Computed values

According to r2SCAN+rVV10, U3AgK4S8 (R-3m, No. 166) has a plasma energy ħω_p of 1.28 eV, a root-mean-square Fermi velocity of 2.55 ×10⁵ m/s, a ρ·λ of 78.9 ×10⁻¹⁶ Ω m², a min. plasma freq. of 0.10 eV, a maximum Drude plasma frequency of 1.57 eV and a figure of merit ρλ along the optimal transport axis of 52.7 ×10⁻¹⁶ Ω m².
At the r2SCAN+rVV10 level, AuAlSe2 (P21/m) shows a plasma energy ħω_p of 1.54 eV, a root-mean-square Fermi velocity of 6.27 ×10⁵ m/s, a ρ·λ of 134 ×10⁻¹⁶ Ω m², a min. plasma freq. of 0.17 eV, a maximum Drude plasma frequency of 2.19 eV and a figure of merit ρλ along the optimal transport axis of 69.0 ×10⁻¹⁶ Ω m².
According to r2SCAN, NiY2As (Amm2, No. 38) has a plasma energy ħω_p of 2.95 eV, a root-mean-square Fermi velocity of 3.71 ×10⁵ m/s, a ρ·λ of 22.2 ×10⁻¹⁶ Ω m², a min. plasma freq. of 2.16 eV, a maximum Drude plasma frequency of 3.86 eV and a figure of merit ρλ along the optimal transport axis of 14.3 ×10⁻¹⁶ Ω m².
At the r2SCAN level, Al5Pd13 (C2/m, No. 12) shows a plasma energy ħω_p of 3.92 eV, a root-mean-square Fermi velocity of 6.08 ×10⁵ m/s, a ρ·λ of 20.4 ×10⁻¹⁶ Ω m², a min. plasma freq. of 3.43 eV, a maximum Drude plasma frequency of 4.28 eV and a figure of merit ρλ along the optimal transport axis of 17.8 ×10⁻¹⁶ Ω m².
According to r2SCAN, tetragonal spinel Rh2CuO4 has a plasma energy ħω_p of 1.16 eV, a root-mean-square Fermi velocity of 1.35 ×10⁵ m/s, a ρ·λ of 54.7 ×10⁻¹⁶ Ω m², a min. plasma freq. of 0.94 eV, a maximum Drude plasma frequency of 1.50 eV and a figure of merit ρλ along the optimal transport axis of 36.2 ×10⁻¹⁶ Ω m².
According to r2SCAN, NdS2 (P4/nmm) has a plasma energy ħω_p of 5.08 eV, a root-mean-square Fermi velocity of 11.9 ×10⁵ m/s, a ρ·λ of 22.6 ×10⁻¹⁶ Ω m², a min. plasma freq. of 0.25 eV, a maximum Drude plasma frequency of 6.22 eV and a figure of merit ρλ along the optimal transport axis of 15.1 ×10⁻¹⁶ Ω m².
At the r2SCAN level, TiBe12 (I4/mmm) shows a plasma energy ħω_p of 5.19 eV, a root-mean-square Fermi velocity of 6.33 ×10⁵ m/s, a ρ·λ of 12.3 ×10⁻¹⁶ Ω m², a min. plasma freq. of 4.37 eV, a maximum Drude plasma frequency of 6.51 eV and a figure of merit ρλ along the optimal transport axis of 8.03 ×10⁻¹⁶ Ω m².
According to r2SCAN, Zr3Hf5N2 (Ibam, No. 72) has a plasma energy ħω_p of 2.86 eV, a root-mean-square Fermi velocity of 2.63 ×10⁵ m/s, a ρ·λ of 17.3 ×10⁻¹⁶ Ω m², a min. plasma freq. of 2.45 eV, a maximum Drude plasma frequency of 3.11 eV and a figure of merit ρλ along the optimal transport axis of 14.6 ×10⁻¹⁶ Ω m².
At the r2SCAN level, Ag2InGa3 (R-3m) shows a plasma energy ħω_p of 6.83 eV, a root-mean-square Fermi velocity of 10.0 ×10⁵ m/s, a ρ·λ of 11.3 ×10⁻¹⁶ Ω m², a min. plasma freq. of 6.14 eV, a maximum Drude plasma frequency of 7.15 eV and a figure of merit ρλ along the optimal transport axis of 10.1 ×10⁻¹⁶ Ω m².
At the r2SCAN level, Ga2Fe7La3 (R-3m, No. 166) shows a plasma energy ħω_p of 1.46 eV, a root-mean-square Fermi velocity of 1.61 ×10⁵ m/s, a ρ·λ of 41.3 ×10⁻¹⁶ Ω m², a min. plasma freq. of 1.45 eV, a maximum Drude plasma frequency of 1.48 eV and a figure of merit ρλ along the optimal transport axis of 40.6 ×10⁻¹⁶ Ω m².
According to r2SCAN, Ga6PdCa (P4/mmm, No. 123) has a plasma energy ħω_p of 6.01 eV, a root-mean-square Fermi velocity of 10.1 ×10⁵ m/s, a ρ·λ of 14.2 ×10⁻¹⁶ Ω m², a min. plasma freq. of 4.21 eV, a maximum Drude plasma frequency of 6.72 eV and a figure of merit ρλ along the optimal transport axis of 11.3 ×10⁻¹⁶ Ω m².
At the r2SCAN level, Ga2CuTi3 (Cmmm, No. 65) shows a plasma energy ħω_p of 3.86 eV, a root-mean-square Fermi velocity of 4.37 ×10⁵ m/s, a ρ·λ of 15.2 ×10⁻¹⁶ Ω m², a min. plasma freq. of 2.61 eV, a maximum Drude plasma frequency of 4.55 eV and a figure of merit ρλ along the optimal transport axis of 11.2 ×10⁻¹⁶ Ω m².
According to r2SCAN, Mn (manganese metal) (R3c, No. 161) has a plasma energy ħω_p of 1.17 eV, a root-mean-square Fermi velocity of 1.23 ×10⁵ m/s, a ρ·λ of 48.7 ×10⁻¹⁶ Ω m², a min. plasma freq. of 1.13 eV, a maximum Drude plasma frequency of 1.26 eV and a figure of merit ρλ along the optimal transport axis of 43.8 ×10⁻¹⁶ Ω m².
According to r2SCAN, Pt3Sc2Y (P4/mmm, No. 123) has a plasma energy ħω_p of 6.31 eV, a root-mean-square Fermi velocity of 6.99 ×10⁵ m/s, a ρ·λ of 9.05 ×10⁻¹⁶ Ω m², a min. plasma freq. of 5.68 eV, a maximum Drude plasma frequency of 6.60 eV and a figure of merit ρλ along the optimal transport axis of 8.75 ×10⁻¹⁶ Ω m².
According to r2SCAN, Ta2TeSe2 (P2_1/m, No. 11) has a plasma energy ħω_p of 1.60 eV, a root-mean-square Fermi velocity of 2.37 ×10⁵ m/s, a ρ·λ of 51.3 ×10⁻¹⁶ Ω m², a min. plasma freq. of 1.04 eV, a maximum Drude plasma frequency of 2.26 eV and a figure of merit ρλ along the optimal transport axis of 28.7 ×10⁻¹⁶ Ω m².
At the r2SCAN level, Ni7Ge (P-6m2, No. 187) shows a plasma energy ħω_p of 3.94 eV, a root-mean-square Fermi velocity of 2.15 ×10⁵ m/s, a ρ·λ of 9.91 ×10⁻¹⁶ Ω m², a min. plasma freq. of 3.62 eV, a maximum Drude plasma frequency of 4.53 eV and a figure of merit ρλ along the optimal transport axis of 8.18 ×10⁻¹⁶ Ω m².
According to r2SCAN, InFe2Sc6 (Immm, No. 71) has a plasma energy ħω_p of 1.56 eV, a root-mean-square Fermi velocity of 1.56 ×10⁵ m/s, a ρ·λ of 36.4 ×10⁻¹⁶ Ω m², a min. plasma freq. of 1.20 eV, a maximum Drude plasma frequency of 1.83 eV and a figure of merit ρλ along the optimal transport axis of 28.4 ×10⁻¹⁶ Ω m².
At the r2SCAN level, Ni2ScCaP2 (P-3m1, No. 164) shows a plasma energy ħω_p of 3.77 eV, a root-mean-square Fermi velocity of 5.84 ×10⁵ m/s, a ρ·λ of 21.3 ×10⁻¹⁶ Ω m², a min. plasma freq. of 0.53 eV, a maximum Drude plasma frequency of 4.60 eV and a figure of merit ρλ along the optimal transport axis of 14.4 ×10⁻¹⁶ Ω m².
At the r2SCAN level, AlAgLa (Imm2, No. 44) shows a plasma energy ħω_p of 2.62 eV, a root-mean-square Fermi velocity of 3.51 ×10⁵ m/s, a ρ·λ of 27.5 ×10⁻¹⁶ Ω m², a min. plasma freq. of 2.41 eV, a maximum Drude plasma frequency of 2.89 eV and a figure of merit ρλ along the optimal transport axis of 24.5 ×10⁻¹⁶ Ω m².
According to r2SCAN, RuFe5Ta6 (Cmmm, No. 65) has a plasma energy ħω_p of 4.10 eV, a root-mean-square Fermi velocity of 3.88 ×10⁵ m/s, a ρ·λ of 12.5 ×10⁻¹⁶ Ω m², a min. plasma freq. of 3.90 eV, a maximum Drude plasma frequency of 4.23 eV and a figure of merit ρλ along the optimal transport axis of 11.6 ×10⁻¹⁶ Ω m².
According to r2SCAN, In8Ni3La3 (C2/m, No. 12) has a plasma energy ħω_p of 2.70 eV, a root-mean-square Fermi velocity of 3.49 ×10⁵ m/s, a ρ·λ of 25.9 ×10⁻¹⁶ Ω m², a min. plasma freq. of 2.06 eV, a maximum Drude plasma frequency of 3.36 eV and a figure of merit ρλ along the optimal transport axis of 17.1 ×10⁻¹⁶ Ω m².
At the r2SCAN level, MnY2B10 (Pbam, No. 55) shows a plasma energy ħω_p of 1.81 eV, a root-mean-square Fermi velocity of 2.65 ×10⁵ m/s, a ρ·λ of 42.4 ×10⁻¹⁶ Ω m², a min. plasma freq. of 1.01 eV, a maximum Drude plasma frequency of 2.62 eV and a figure of merit ρλ along the optimal transport axis of 21.9 ×10⁻¹⁶ Ω m².
According to r2SCAN+rVV10, Y6Si2SbTe3 (C2/m) has a plasma energy ħω_p of 2.90 eV, a root-mean-square Fermi velocity of 6.61 ×10⁵ m/s, a ρ·λ of 39.5 ×10⁻¹⁶ Ω m², a min. plasma freq. of 2.55 eV, a maximum Drude plasma frequency of 3.18 eV and a figure of merit ρλ along the optimal transport axis of 33.8 ×10⁻¹⁶ Ω m².
At the r2SCAN level, Ga6VY2 (P-3m1, No. 164) shows a plasma energy ħω_p of 2.43 eV, a root-mean-square Fermi velocity of 3.50 ×10⁵ m/s, a ρ·λ of 31.9 ×10⁻¹⁶ Ω m², a min. plasma freq. of 2.37 eV, a maximum Drude plasma frequency of 2.47 eV and a figure of merit ρλ along the optimal transport axis of 30.3 ×10⁻¹⁶ Ω m².